With r2SCAN meta-GGA, we obtain for MoCrAs2P2 (Cm) an electronic DOS in a window of about ±0.4 eV centered on the Fermi energy of 0.351 states/eV per atom and a ΔH_mix relative to MoCrAs4 (Cm) and MoCrP4 (Cm) of 16.20 meV atom⁻¹.

With r2SCAN meta-GGA, we obtain for Cd3Zn2HgO6 (C2/m, monoclinic) (remark: doubtful: the cell and its end members may not have kept one structure) a ΔH_mix relative to CdHgO2 (R-3m) and CdZnO2 (R-3m) of 58.74 meV atom⁻¹.

Calculations on the (010) surface of PtAl3 (Pnma) (11.5 Å film) with r2SCAN meta-GGA yield a work function of 3.9 eV.

Calculations on YZnIn6 (P4/mmm, tetragonal) with r2SCAN+SOC yield an electronic DOS in a window of about ±0.4 eV centered on the Fermi energy of 0.458 states/eV per atom.

With rSCAN, we obtain for the (110) surface of Mg2SSe (I-42d) (6.1 Å film) an electron affinity of 3.0 eV.

With MACE-MPA-0 (machine-learned potential), we obtain for Mg2SbAsTe4Br2 (Cm, monoclinic) a G_VRH of 9.78 GPa, a VRH-averaged elastic modulus E of 24.16 GPa, a highest Gamma-point phonon wavenumber of the calculated cell of 236.9 1/cm, a ΔH_mix relative to MgSbTe2Br (C2/m) and MgAsTe2Br (C2/m) of 1.942 meV atom⁻¹, a VRH Poisson's ratio of 0.235 and a longitudinal wave velocity of the polycrystalline aggregate of 2.490 km s⁻¹.

With PET-OMat-S (machine-learned potential), we obtain for Cd2Zn4STeSe4 (Cm, monoclinic) a cell volume per atom of 26 Å³/atom.

Calculations on F_S (4-fold site) in Mo3S4 (R-3, rhombohedral) (1 in 16) with PET-MAD-S 1.6 (machine-learned potential) yield a substitutional energy of -1.1 eV.

With r2SCAN meta-GGA, we obtain for a neutral C interstitial in RuCu2Al3 (P4/mmm) (24-atom cell, from the pure elements) a ΔEf of 3.0 eV.

With r2SCAN meta-GGA, we obtain for Li_In in rhombohedral indium sesquioxide (3.57% Li) a unit-cell parameter a of 5.505 Å, a c of 14.54 Å, a mean distance between the dopant and its 6 nearest neighbours of 2.266 Å and a per-atom volume change ΔV/V0 of -0.279 %.

With r2SCAN meta-GGA, we obtain for the (101) surface of CuAl5 (P4/mmm) (13.6 Å film) a specific surface energy of 1.1 J/m².

With r2SCAN meta-GGA, we obtain for BaZn2Ga5 (Immm, orthorhombic) a ΔHf of -0.2 eV per atom.

With r2SCAN meta-GGA, we obtain for the (001) surface of Ti4MoC4 (I4/m) (6.5 Å film) a work function of 4.1 eV.

With HSE06 hybrid DFT, we obtain for W substituting for Sc in ScNiZn4 (Pmma) (1 in 4) an electronic DOS in a window of about ±0.4 eV centered on the Fermi energy of 0.315 states/eV per atom.

Calculations on ordered Sn1.5Si1.5N4 (Pm, monoclinic) with r2SCAN meta-GGA (remark: doubtful) yield a directional harmonic mean hole mass ⟨1/mh*⟩⁻¹ of 2.189 mₑ.

Calculations on FeCoRu2Ga4 (I4mm) with MACE-MPA-0 (machine-learned potential) yield a cell volume per atom of 13 Å³/atom.

With DFT (PBEsol), we obtain for V_Cs (q = 0) (site 4 of 4) in Cs4FeO3 (P-1, triclinic) (32-atom cell) a total spin magnetic moment of the cell of 15 Bohr magnetons and a highest spin moment of any atom of 3.022 Bohr magnetons.

With r2SCAN meta-GGA, we obtain for Hf4TiV2N7 (R3m, rhombohedral) (remark: not the ground state; doubtful: it includes the strain energy of another functional's geometry) a ΔHf of -1.7 eV per atom.

With r2SCAN meta-GGA, we obtain for CuAgGa4As2Te4 (C222, orthorhombic) an average distance between Ag and its 4 nearest neighbours of 2.717 Å.

With revTPSS, we obtain for MnBeTe2 (Cm, monoclinic) (remark: not the ground state) a net spin moment of 1.2 μB per atom.

Calculations on Ge_Si (site 7 of 8) in RuCoNi6Si8 (Pm, monoclinic) (1 in 16) with OFR2 yield an electronic DOS in a window of about ±0.4 eV centered on the Fermi energy of 0.298 states/eV per atom.

With r2SCAN+D3(BJ)-ATM, we obtain for MoVS3Se (Pm, monoclinic) a ΔHf of -1.0 eV per atom.

Calculations on the (110) surface of Co2Pd2Ni3 (Imm2) (10.4 Å film) with r2SCAN meta-GGA yield a net spin moment of 1.0 μB per atom.

Calculations on ScF3 (Pm-3m) with HSE06 hybrid DFT yield a calculated largest gap near EF of 8.782 eV and a calculated HOMO-LUMO gap of 8.782 eV.